DFT results

Compound & Symmetry & System & Method & Remark & Result \\
\hline
Ge3 Si11 & Cm & - & HSE06 & - & calculated largest eigenvalue gap in the neighborhood of the Fermi level 1.131 eV; calculated energy gap between occupied and unoccupied states 1.131 eV \\
Br1 Cl2 Cs3 & P$\bar{3}$m1 & substitutional S on the Br site, 1 out of 4 & HSE06 & - & calculated largest eigenvalue gap in the neighborhood of the Fermi level 2.949 eV; calculated energy gap between occupied and unoccupied states 1.553 eV; total magnetic moment per cell 1 μ_B; max. atomic spin moment m$_s$ 0.513 μ_B \\
Mg3 O4 Zn1 & P$\bar{4}$3m & - & PBEsol+SOC & - & calculated largest eigenvalue gap in the neighborhood of the Fermi level 2.679 eV; calculated energy gap between occupied and unoccupied states 2.679 eV \\
Cd1 Hg4 Mg2 Te7 & R3m & neutral missing Te atom (site 3 of 7), 42 atoms/cell & Hartree-Fock & - & calculated largest eigenvalue gap in the neighborhood of the Fermi level 6.269 eV; calculated energy gap between occupied and unoccupied states 6.269 eV \\
Al1 As8 Ga7 & R3 & substitutional Ti on the Ga site (site 3 of 3), 1 out of 14 & HSE06 & doubtful & calculated largest eigenvalue gap in the neighborhood of the Fermi level 0.568 eV \\
Cu1 Ga1 Mg2 S4 & I$\bar{4}$2m & substitutional Pt on the Cu site, 1 out of 5 & AM05 & - & calculated largest eigenvalue gap in the neighborhood of the Fermi level 0.869 eV; calculated energy gap between occupied and unoccupied states 0.200 eV \\
Mg3 Nb6 O11 & P$\bar{3}$m1 & - & revM11 & - & calculated largest eigenvalue gap in the neighborhood of the Fermi level 6.584 eV; calculated energy gap between occupied and unoccupied states 6.584 eV \\
Mg2Y3CrS8 & R-3m & - & HSEsol & - & calculated largest eigenvalue gap in the neighborhood of the Fermi level 1.943 eV; calculated energy gap between occupied and unoccupied states 1.943 eV; max. atomic spin moment m$_s$ 3.067 μ_B \\